First-principles data

| Formula | Case | Method | Remark | Result |
|---|---|---|---|---|
| amorphous In-Ga-Zn oxide (In:Ga:Zn = 4:1:1) | O atom (neighbours In at 2.03 Å (which has 4 O), In at 2.14 Å (4 O), In at 2.17 Å (6 O); 2.0 Å from the defect) at an O vacancy (charge +2; the missing O was bonded to 4 In; nearest metals In at 2.2 Å, In at 2.2 Å, In at 2.7 Å, In at 3.4 Å and In at 3.7 Å) | r²SCAN | such values missed their lab check; a learned potential made the glass; includes a lasting rearrangement of the glass | ¹⁷O QCC (C_Q) 6.35 MHz; asymmetry η_Q of the quadrupole coupling tensor 0.11 |
| a-InGaZnO (In:Ga:Zn = 1:3:2) | O atom (bonded to 3 In and 1 Zn; 3.12 Å from the defect) at an O vacancy (charge +2; the missing O was bonded to 1 In and 2 Ga; nearest metals Ga at 2.2 Å, In at 2.6 Å, Ga at 3.0 Å, Zn at 3.4 Å and In at 3.5 Å) | r²SCAN | such values missed their lab check; a learned potential made the glass; includes a lasting rearrangement of the glass; the sign means little, as η is near 1 | ¹⁷O QCC (C_Q) -2.77 MHz; asymmetry η_Q of the quadrupole coupling tensor 0.93 |
| am-Ga2O3 | O atom (bonded to 3 Ga at 1.86 to 1.92 Å), no defects, quench #4 | r²SCAN | such values missed their lab check; a learned potential made the glass | ¹⁷O QCC (C_Q) 6.26 MHz; asymmetry η_Q of the quadrupole coupling tensor 0.32 |
| amorphous In-Ga-Zn oxide (In:Ga:Zn = 2:1:1) | O atom (neighbours Ga at 1.98 Å (which has 5 O), Ga at 2.04 Å (5 O), Zn at 2.11 Å (4 O), In at 2.15 Å (5 O); 2.53 Å from the defect) at an O vacancy holding one H (charge +1; as H on metal; the missing O was bonded to 1 In, 1 Ga and 1 Zn; nearest metals Zn at 1.7 Å, In at 2.1 Å, Ga at 2.5 Å, Ga at 3.0 Å and Zn at 3.6 Å) | HSE06 on r2SCAN geometries | such values missed their lab check; a learned potential made the glass; includes a lasting rearrangement of the glass | ¹⁷O QCC (C_Q) 3.40 MHz; asymmetry η_Q of the quadrupole coupling tensor 0.56 |
| a-InGaZnO (In:Ga:Zn = 2:2:1) | O atom (bonded to 3 In at 2.13 to 2.29 Å), no defects, quench #8 | LAK on r2SCAN geometries | such values missed their lab check; a learned potential made the glass | ¹⁷O QCC (C_Q) 3.75 MHz |
| a-InGaZnO (In:Ga:Zn = 3:1:1) | O atom (bonded to 4 In at 2.15 to 2.31 Å), no defects, quench #2 | r2SCAN with semicore states | such values missed their lab check; a learned potential made the glass; the sign means little, as η is near 1 | ¹⁷O QCC (C_Q) -1.98 MHz |
| amorphous InGaZnO4 of low density (5.24 g/cm³) | O atom (bonded to 2 In and 2 Zn; 3.73 Å from the defect) at interstitial H (charge -1; as a hydroxyl; nearest metals In at 2.6 Å, In at 2.6 Å, Ga at 2.7 Å, Ga at 2.8 Å and In at 2.8 Å) | HSE06 on r2SCAN geometries | such values missed their lab check; a learned potential made the glass; metals trap two of the electrons, and in HSE06 such forms are almost never as stable as charge +1; the sign means little, as η is near 1 | ¹⁷O QCC (C_Q) 3.44 MHz |
| amorphous Ga-Zn-O with Ga:Zn = 1:5 | O atom (bonded to 4 Zn; 3.08 Å from the defect) at interstitial H (charge +1; as a hydroxyl; nearest metals Zn at 2.4 Å, Zn at 2.5 Å, Zn at 2.5 Å, Zn at 2.6 Å and Zn at 2.6 Å) | r²SCAN | such values missed their lab check; a learned potential made the glass | ¹⁷O QCC (C_Q) 1.95 MHz; asymmetry η_Q of the quadrupole coupling tensor 0.26 |
| a-InGaZnO (In:Ga:Zn = 4:2:3) | O atom (bonded to 1 Ga and 2 Zn; 3.38 Å from the defect) at interstitial H (charge +1; as a hydroxyl; nearest metals Zn at 2.4 Å, In at 2.4 Å, In at 2.7 Å, In at 2.8 Å and In at 3.0 Å) | LAK on r2SCAN geometries | such values missed their lab check; a learned potential made the glass | ¹⁷O QCC (C_Q) 4.54 MHz |
| a-InGaZnO (In:Ga:Zn = 2:1:3) | O atom (bonded to 1 In and 3 Zn; 3.06 Å from the defect) at interstitial H (charge -1; as a hydroxyl; nearest metals Zn at 2.3 Å, Zn at 2.4 Å, Zn at 2.5 Å, In at 2.5 Å and Zn at 2.7 Å) | r²SCAN | such values missed their lab check; a learned potential made the glass; it may ionize in a larger cell; metals trap two of the electrons, and in HSE06 such forms are almost never as stable as charge +1; includes a lasting rearrangement of the glass; the sign means little, as η is near 1 | ¹⁷O QCC (C_Q) 1.62 MHz; asymmetry η_Q of the quadrupole coupling tensor 0.96 |
| amorphous Ga-Zn oxide (Ga:Zn = 2:1) | O atom (bonded to 3 Ga and 1 Zn; 2.74 Å from the defect) at interstitial H (charge +1; as a hydroxyl; nearest metals Zn at 2.2 Å, Zn at 2.4 Å, Zn at 2.5 Å, Ga at 2.7 Å and Zn at 2.9 Å) | LAK on r2SCAN geometries | such values missed their lab check; a learned potential made the glass | ¹⁷O QCC (C_Q) -1.89 MHz |
| amorphous In-Ga-Zn oxide (In:Ga:Zn = 1:1:2) | O atom (bonded to 2 In and 2 Zn; 3.00 Å from the defect) at an O vacancy (charge +2; the missing O was bonded to 2 In and 2 Zn; nearest metals Zn at 2.1 Å, In at 2.1 Å, In at 2.5 Å, Zn at 2.7 Å and Zn at 3.3 Å) | LAK on r2SCAN geometries | such values missed their lab check; a learned potential made the glass | ¹⁷O QCC (C_Q) -1.61 MHz |